DFT results

a-TiO2 (4.1 OH/nm²), reaction O-H* + Ti(NMe2)4 → O-Ti(NMe2)3* + HNMe2 (Ti(NMe2)4 = tetrakis(dimethylamido)titanium) at a full inhibitor layer of butanethiol (bound by BuSH + OH* → C4H9S* + H2O; 2.7 per nm²), 1.46 nm² supercell; rev-vdW-DF2//r2SCAN+rVV10 (remark: not checked against measurements; a surface atom is drawn up, over an unknown barrier; one patch of a glass that a learned potential made); reaction energy from the separated reactants to the adsorbed products -1.25 eV
surface reaction PH_ad → H_ad + P_ad on the mixed Ru–Si termination of RuSi(110) (structure type CsCl); r2SCAN+rVV10//rev-vdW-DF2 (remark: not checked against measurements); ΔE_rxn (species adsorbed separately) -0.13 eV
dissociation of adsorbed AlH(N(CH3)3) into adsorbed AlH and adsorbed N(CH3)3 on Co(0001); rev-vdW-DF2 (remark: this method puts whole depositions too far uphill); ΔE_rxn (species adsorbed separately) 0.31 eV
a-HfO2 (6.7 OH/nm²), reaction Hf(NMe2)4 → HfC8H24N4(H)* (in which the surface's O-H bond parts, with what it took from the surface in brackets; Hf(NMe2)4 = tetrakis(dimethylamido)hafnium) at a full inhibitor layer of trichloro(propyl)silane (bound by Si(nPr)Cl3 + H* → SiC3H7Cl2* + HCl; 2.5 per nm²), less one molecule per cell,, 1.19 nm² supercell; HSE06-D3(BJ)//r2SCAN+rVV10 (remark: not checked against measurements; a product has no bond to the surface, and might desorb; one patch of a glass that a learned potential made); reaction energy from the separated reactants to the adsorbed products -1.08 eV
reaction cyclo[C(C(C)(CH2))CHCHC(CO)CHCH]* → cyclo[C(CC)CHCHC(CO)CHCH]* + CH2* on Ru(10-11); RPBE//rev-vdW-DF2 (remark: not checked against measurements); ΔE_rxn (species adsorbed separately) 0.11 eV
the reaction Co(EtCp)2* → Co(EtCp)* + (EtCp)* on Si-terminated CoSi2(111); r2SCAN+rVV10//rev-vdW-DF2 (remark: this method puts whole depositions too far uphill); ΔE_rxn (species adsorbed separately) -1.60 eV
the reaction Al(N(CH3)2)2(Cp)* → Al(N(CH3)2)(Cp)* + N(CH3)2* on Al/Sc-terminated Al3Sc(111); rev-vdW-DF2 (remark: this method puts whole depositions too far uphill); ΔE_rxn (species adsorbed separately) -0.14 eV
bare Mo(110), reaction [C2H5O]* + Mo(cht)(CO)3 → [C2H5O]Mo(cht)(CO)2* + CO (Mo(cht)(CO)3 = tricarbonyl(cycloheptatriene)molybdenum) at a full inhibitor layer of ethanol (bound by EtOH → C2H5O* + ½ H2; 5.9 per nm²), 1.54 nm² cell; r2SCAN+rVV10 (remark: not checked against measurements; a spectator ligand has slipped on or left its metal); net reaction energy with reactants and products at infinite separation 0.78 eV